Simulation summary

Cu2Au8Al3 (Cmmm) by DFT-r2SCAN -> bare Drude plasma energy 6.55 eV, smallest principal value of unscreened ħω_p 5.34 eV, Q_LSP (−ε′/ε″) at 633 nm 1.9, total solar absorptance of an opaque surface 19 %, T_lum (film thickness 10 nm) 32 %, hyperbolic bandwidth 0.00 eV
BaPt2Ga2 (P4/nmm) by DFT-r2SCAN -> bare Drude plasma energy 4.60 eV, smallest principal value of unscreened ħω_p 2.65 eV, energy of the lowest-lying plasmon 12.00 eV, Q_LSP (−ε′/ε″) at 633 nm 0.68, total solar absorptance of an opaque surface 36 %, T_lum (film thickness 10 nm) 36 %
Sc3Co2Ru (P4/mmm) by DFT-r2SCAN -> bare Drude plasma energy 3.64 eV, smallest principal value of unscreened ħω_p 2.65 eV, energy of the lowest-lying plasmon 12.70 eV, total solar absorptance of an opaque surface 47 %, T_lum (film thickness 10 nm) 26 %, hyperbolic bandwidth 0.00 eV
Ba5SrZn6 (Cmmm) by DFT-r2SCAN -> bare Drude plasma energy 4.07 eV, smallest principal value of unscreened ħω_p 3.82 eV, energy of the lowest-lying plasmon 3.57 eV, extent of the optically clear region above the plasmon energy 0.00 eV, Q_LSP (−ε′/ε″) at 633 nm 0.34, total solar absorptance of an opaque surface 34 %
MgCuAu4 (C2/m) by DFT-r2SCAN -> bare Drude plasma energy 7.49 eV, smallest principal value of unscreened ħω_p 6.75 eV, Q_LSP (−ε′/ε″) at 633 nm 1.7, total solar absorptance of an opaque surface 23 %, T_lum (film thickness 10 nm) 41 %, hyperbolic bandwidth 0.00 eV
BaAuAl6 (P4/mmm) by DFT-r2SCAN -> bare Drude plasma energy 4.27 eV, smallest principal value of unscreened ħω_p 3.41 eV, energy of the lowest-lying plasmon 12.61 eV, total solar absorptance of an opaque surface 42 %, T_lum (film thickness 10 nm) 19 %, hyperbolic bandwidth 0.00 eV
Sc4TiAu5 (P4/mmm) by DFT-r2SCAN -> bare Drude plasma energy 5.27 eV, smallest principal value of unscreened ħω_p 5.03 eV, energy of the lowest-lying plasmon 11.92 eV, Q_LSP (−ε′/ε″) at 633 nm 0.52, total solar absorptance of an opaque surface 41 %, T_lum (film thickness 10 nm) 56 %
Pt5Ag6 (C2/m) by DFT-r2SCAN -> bare Drude plasma energy 5.21 eV, smallest principal value of unscreened ħω_p 4.18 eV, energy of the lowest-lying plasmon 22.47 eV, Q_LSP (−ε′/ε″) at 633 nm 0.46, total solar absorptance of an opaque surface 34 %, T_lum (film thickness 10 nm) 26 %
RhPtIn2 (P4/mmm) by DFT-r2SCAN -> bare Drude plasma energy 6.35 eV, smallest principal value of unscreened ħω_p 5.25 eV, energy of the lowest-lying plasmon 14.33 eV, total solar absorptance of an opaque surface 43 %, T_lum (film thickness 10 nm) 34 %, hyperbolic bandwidth 0.00 eV
Ti3Ni (Pm-3n) by DFT-r2SCAN -> bare Drude plasma energy 2.55 eV, energy of the lowest-lying plasmon 16.16 eV, Q_LSP (−ε′/ε″) at 633 nm 0.36, total solar absorptance of an opaque surface 36 %, T_lum (film thickness 10 nm) 20 %, mean imaginary part of the interband dielectric function from 800 to 2500 nm 58
Ti4Ir3Zn (Fmmm) by DFT-r2SCAN -> bare Drude plasma energy 3.65 eV, smallest principal value of unscreened ħω_p 3.28 eV, energy of the lowest-lying plasmon 13.79 eV, total solar absorptance of an opaque surface 42 %, T_lum (film thickness 10 nm) 21 %, hyperbolic bandwidth 0.00 eV
L10 PdPt by DFT-r2SCAN -> bare Drude plasma energy 7.66 eV, smallest principal value of unscreened ħω_p 7.39 eV, Q_LSP (−ε′/ε″) at 633 nm 1.1, total solar absorptance of an opaque surface 21 %, T_lum (film thickness 10 nm) 19 %, hyperbolic bandwidth 0.00 eV
PaHSeBr (R3m) by r2SCAN+rVV10 -> bare Drude plasma energy 0.69 eV, smallest principal value of unscreened ħω_p 0.36 eV, energy of the lowest-lying plasmon 11.65 eV, total solar absorptance of an opaque surface 79 %, T_lum (film thickness 10 nm) 84 %, hyperbolic bandwidth 0.00 eV
Rh3BiH (Pm-3m) by DFT-r2SCAN -> bare Drude plasma energy 3.38 eV, energy of the lowest-lying plasmon 17.12 eV, total solar absorptance of an opaque surface 39 %, T_lum (film thickness 10 nm) 7 %, mean imaginary part of the interband dielectric function from 800 to 2500 nm 19
Mg4HfPt5 (P4/mmm) by DFT-r2SCAN -> bare Drude plasma energy 5.94 eV, smallest principal value of unscreened ħω_p 5.68 eV, energy of the lowest-lying plasmon 15.05 eV, Q_LSP (−ε′/ε″) at 633 nm 1.1, total solar absorptance of an opaque surface 27 %, T_lum (film thickness 10 nm) 37 %
NbPt8 (I4/mmm) by DFT-r2SCAN -> bare Drude plasma energy 5.74 eV, smallest principal value of unscreened ħω_p 5.64 eV, Q_LSP (−ε′/ε″) at 633 nm 0.19, total solar absorptance of an opaque surface 31 %, T_lum (film thickness 10 nm) 12 %, hyperbolic bandwidth 0.00 eV